DFT results

The complex formed by H at an interstitial site and O at an interstitial site (H_i–O_i) in 4H-SiC (μ_tot(q = 0) = 1 μB, μ_tot(q = -1) = 0 μB, q = 0 in a metastable atomic configuration) was studied in r2SCAN + one-dimensional multiphonon theory with HSE06 coupling (remark: one charge is never the lowest (negative U); from an extrapolated curve; other routes probably dominate; such values missed their lab check badly, and real capture can be far faster), where its direct multiphonon capture cross-section at 300 K (hole capture at charge -1) equals 1.3e-14 cm².
The complex formed by substitutional F on the N site and substitutional S on the N site (FN–SN) in α-GaN (μ_tot(q = +3) = 0 μB, μ_tot(q = +2) = 1 μB, q = +3 in a metastable atomic configuration) was studied in r2SCAN + one-dimensional multiphonon theory with HSE06 coupling (remark: one charge is never the lowest (negative U); the pair isn't bound at some charges; one vibration describes it poorly; from an extrapolated curve; near or past the s-wave limit, so it only shows fast capture; such values missed their lab check badly, and real capture can be far faster), where its direct multiphonon capture cross-section at 300 K (electron capture at charge +3) equals 2.2e-12 cm².
The complex formed by substitutional Lu on the Hf site and substitutional Lu on the Hf site (LuHf–LuHf) in baddeleyite-type HfO2 (μ_tot(q = -1) = 1 μB, μ_tot(q = -2) = 0 μB, q = -2 in a metastable atomic configuration) was studied in HSE06 + one-dimensional multiphonon theory (remark: one charge is never the lowest (negative U); the pair isn't bound at some charges; the host also self-traps holes; from an extrapolated curve; near or past the s-wave limit, so it only shows fast capture; such values missed their lab check badly, and real capture can be far faster), where its direct multiphonon capture cross-section at 300 K (hole capture at charge -2) equals 4.8e-12 cm², its direct multiphonon capture cross-section at 150 K (hole capture at charge -2) equals 1.1e-11 cm², its direct multiphonon capture cross-section at 450 K (hole capture at charge -2) equals 2.8e-12 cm², its direct multiphonon capture coefficient at 300 K (hole capture at charge -2) equals 3.2e-05 cm³/s and its activation energy of the capture cross-section near 300 K (hole capture at charge -2) equals -0.03 eV.
Within HSE06 + one-dimensional multiphonon theory, substitutional Tc on the Zr site (TcZr) in monoclinic ZrO2 (total spin moment of 2 μB in the -1 charge state and 1 μB in the -2 charge state) (remark: the spin is unsure; such values missed their lab check badly, and real capture can be far faster) is found to have a direct multiphonon capture cross-section at 300 K (electron capture at charge -1) of 3.1e-17 cm², a direct multiphonon capture cross-section at 150 K (electron capture at charge -1) of 9.1e-18 cm², a direct multiphonon capture cross-section at 450 K (electron capture at charge -1) of 5.1e-17 cm², a direct multiphonon capture coefficient at 300 K (electron capture at charge -1) of 2.1e-10 cm³/s and an activation energy of the capture cross-section near 300 K (electron capture at charge -1) of 0.04 eV.
Within DD-r2SCAN + one-dimensional multiphonon theory with HSE06 coupling, the complex formed by substitutional Al on the Ga site and F at an interstitial site (Al_Ga–F_i) in ZnGaInO4 (space group P2/m, #10) (cation-ordered cell, M = 2 μB at charge +1, M = 1 μB at charge 0) (remark: the same atoms are lower as another defect; from an extrapolated curve; other routes probably dominate; such values missed their lab check badly, and real capture can be far faster) is found to have a direct multiphonon capture cross-section at 300 K (electron capture at charge +1) of 4.6e-21 cm².